{"compound": "NbSe2", "system": "sheet", "method": "WC", "average DOS within approximately ±0.2 eV of the Fermi level [states/eV per atom]": 0.697}
{"compound": "AlInPAs", "space_group": "No. 160", "system": "-1.5% (0001) biaxial strain, out-of-plane dimension fixed", "method": "GFN1-xTB (tight binding)", "frequency of the lowest Γ-point optical mode (negative values denote imaginary frequencies) [cm⁻¹]": -34.74}
{"compound": "Hg6S3Se2Te", "space_group": "Cm", "method": "PET-OMAD-S (machine-learned potential)", "remark": "without LO-TO splitting", "highest-frequency Γ mode without LO–TO splitting [cm⁻¹]": 261}
{"compound": "Ni7Fe3Mn2", "space_group": "No. 69", "system": "+1% (001) biaxial strain, out-of-plane dimension fixed", "method": "DFT (PBEsol)", "average nearest-neighbor distance [angstrom]": 2.475, "distance from manganese to the closest atom in its first coordination shell [angstrom]": 2.499, "d_max from Mn to its first coordination shell [angstrom]": 2.557}
{"compound": "GaInO3", "space_group": "R3c", "method": "HSE06@PBE", "calculated energy gap [eV]": 2.98, "lab value": "GaInO3 (β-Ga2O3 type, C2/m): band gap = 3.3 eV (approximate)"}
{"compound": "Sc2Ge2Te5", "space_group": "P-3m1", "system": "+0.5% uniaxial strain along [1-100]", "method": "rev-vdW-DF2", "calculated energy gap [eV]": 0.65}
{"compound": "In4BP5", "space_group": "No. 8", "system": "(001)-plane biaxial strain: +2%", "method": "DFT (r2SCAN)", "mh* (harmonic average over directions) [mₑ]": 0.167, "strain energy per atom [meV per atom]": 6.888, "average in-plane stress (tensile positive) [GPa]": 2.490}
{"compound": "GaIn3Se2S2", "space_group": "No. 156", "system": "+4.5% (0001) biaxial strain, out-of-plane dimension fixed", "method": "rev-vdW-DF2", "strain energy per atom [meV per atom]": 28.19, "average in-plane stress (tensile positive) [GPa]": 3.347}